Computed values

crystal & symmetry & system & theory & remark & result & measured \\
\hline
WPtNi & Imm2 & (010) surface, 5.6 Å film & GGA-PBEsol & - & surface energy 3.38 J/m2 & - \\
KLaTi2O6 & I-42m & (100) surface, 11.1 Å film & GGA-PBEsol & - & ionization energy 6.03 eV & - \\
ThPt$_2$ & Fd$\bar{3}$m, #227 & neutral point defect $\mathrm{V_{Th}}$, 24 atoms/cell & LDA & - & density of states within about 0.4 eV of the Fermi level 0.585 states/eV per atom & - \\
4H-tin disulfide & - & 2D sheet, 1 monolayer & PBE+D3 & doubtful: it includes the strain energy of another functional's geometry & formation energy -0.43 eV/atom & - \\
Cs$_2$Rb & Fmmm, #69 & - & PET-OMat-S (machine-learned potential) & - & formation energy -0.01 eV/atom & - \\
yttrium orthoaluminate & R$\bar{3}$c, #167 & - & MS2 & - & mean electron effective mass 1.05 m_e & - \\
L10 MnGa & - & (110) slab, 7.6 Å thin film & GGA-PBEsol & - & mean distance to the nearest neighbour 2.581 Å; distance between the film's outermost nuclei 5.980 Å; shortest distance between two atoms 2.548 Å & - \\
GaAlO$_3$ & Cm, #8 & point defect $\mathrm{P_{O}}$ (next to 1 Al and 2 Ga), 5.56% P doping & GGA-PBEsol & - & lattice constant a 12.44 Å; lattice constant b 3.057 Å; lattice constant c 5.722 Å; mean distance from the doped site to its 3 nearest neighbours 2.193 Å; change in volume per atom 5.692 % & - \\
Cs$_3$OCl & Pnma, #62 & (010) slab, 9.0 Å thin film & LDA & - & ionization energy 2.11 eV & - \\
fluorite-type lead fluoride & - & (111) slab, 6.8 Å thin film & HSE06@PBE & - & calculated smallest direct gap 6.015 eV & bulk PbF2 (CaF2 type, Fm-3m): band gap = 5.0 eV (approximate) \\
BeTiNi2 & P4/mmm & - & GGA-PBEsol & - & bulk modulus 183 GPa & - \\
TaNbO$_5$ & Pmc2$_1$, #26 & - & HSEsol & - & calculated widest gap near the Fermi level 4.080 eV; calculated gap between filled and empty levels 4.080 eV & - \\
BiCuSeO & P4/nmm & - & PBE+D3(BJ) & - & calculated widest gap near the Fermi level 0.393 eV; calculated gap between filled and empty levels 0.393 eV & band gap = 0.8 eV (ZrCuSiAs type) \\
AlBN$_2$ & P3m1, #156 & (11$\bar{2}$0) slab, 8.6 Å thin film & TPSS & - & electron affinity 2.18 eV & - \\
rhombohedral Sb2Te3 & R-3m & P substituting for Te (6-fold site), 1 in 21 & PBE+D3(BJ) & - & lattice constant a 4.237 Å; lattice constant c 29.96 Å; mean distance from the doped site to its 6 nearest neighbours 2.892 Å; change in volume per atom -2.308 % & - \\
Pt$_3$PdSi$_4$ & Pm, #6 & point defect $\mathrm{Al_{Si}}$ (site 3 of 4), 1/16 substitution & r²SCAN & - & density of states within about 0.4 eV of the Fermi level 0.216 states/eV per atom & - \\